Q: What does r²SCAN give for ScPd6Si4 (P-6m2)?
A: The absorption of a small sphere in water (400 to 700 nm) is 14 μm²/μm³ and the absorption of a small sphere in water (700 to 1350 nm) is 6.1 μm²/μm³.

Q: What does r²SCAN give for La6CN3F2 (C2/m)?
A: The wavelength (dip in reflectance) is 480 nm and the reflectance (dip in reflectance) is 12 %.

Q: What does r²SCAN give for VFeP (Pnma) (remark: With all its spins parallel, the crystal lies 7.0 meV per spin above this order in r2SCAN, which is far less than in the model. So its spins don't follow the model, and none of these values can be relied on)?
A: The Neel temperature is 183 K, the mean field temperature is 238 K, the Curie Weiss temperature is -281 K, the magnon bandwidth is 215 meV, the fastest magnon speed is 100 km/s and the slowest magnon speed is 55 km/s.

Q: What does r²SCAN give for Ir6Be5Si (Immm)?
A: The nearest neighbours (Ir–Be) is 2.41 Å and the nearest neighbours (Ir–Si) is 2.45 Å.

Q: What does r²SCAN give for YScCu2 (P4/mmm)?
A: The elastic constant (C11) is 132 GPa, the elastic constant (C12) is 55.4 GPa, the elastic constant (C13) is 60.7 GPa, the elastic constant (C33) is 139 GPa, the elastic constant (C44) is 37.4 GPa and the elastic constant (C66) is 44.7 GPa.

Q: What does r²SCAN give for Y5RhIn2 (Pbam)?
A: The nearest neighbours (Y–Rh) is 2.72 Å and the nearest neighbours (Y–In) is 3.20 Å.

Task: estimate the r2SCAN+rVV10 result for KHg2AuBr8 (P-1).
Answer: mean Bader charge (K) 0.85 e, mean Bader charge (Hg) 0.70 e, mean Bader charge (Au) 0.56 e and mean Bader charge (Br) -0.35 e

Task: estimate the r²SCAN result for BiMg2O2(PO4) (Pnma).
Answer: field gradient Vzz (Bi) -43.0 ×10²¹ V/m², field gradient's asymmetry (Bi) 0.18, quadrupole coupling size (Bi) 439 MHz, highest NQR line (Bi) 73.0 MHz, field gradient Vzz (P) -0.94 ×10²¹ V/m² and field gradient's asymmetry (P) 0.06

Q: What does r²SCAN give for Nb2Fe3Cu (P63/mmc)?
A: The electrons per atom (filled shells, Nb 4d) is 4.4, the band centre from the Fermi level (filled shells, Nb 4d) is -2.31 eV, the electrons per atom (filled shells, Fe 3d) is 6.7, the band centre from the Fermi level (filled shells, Fe 3d) is -2.66 eV, the electrons per atom (filled shells, Cu 3d) is 9.6 and the band centre from the Fermi level (filled shells, Cu 3d) is -3.64 eV.

Q: What does r2SCAN+rVV10 give for C26H22Br2N2O4 (P-1)?
A: The field gradient Vzz (N) is -7.56 ×10²¹ V/m², the field gradient's asymmetry (N) is 0.16, the quadrupole coupling size (N) is 3.74 MHz, the highest NQR line (N) is 2.95 MHz, the field gradient Vzz (Br) is 73.2 ×10²¹ V/m² and the field gradient's asymmetry (Br) is 0.07.

Q: What does r2SCAN+U give for BaFe2O(BO3)2 (R32)?
A: The energy above hull is 61 meV/atom and the density is 3.26 g/cm³.

Task: estimate the r²SCAN result for Y2Ni3PdP4 (P-4m2).
Answer: shear modulus 62.6 GPa, Young's modulus 165 GPa, Poisson ratio 0.32, density 6.54 g/cm³, hydrostatic bulk modulus 150 GPa and universal anisotropy index 0.19